Computed values

We ran r2SCAN on a neutral W interstitial in NbW3Se5Te3 [P3m1] (36-atom cell) and found that its density of states within about 0.4 eV of the Fermi level is 0.161 states/eV per atom.
We ran HSE06 on a (0001) slab of hexagonal Mg2PtSn [P63/mmc] (8.4 Å thick layer) and found that its computed band gap is 0.00 eV.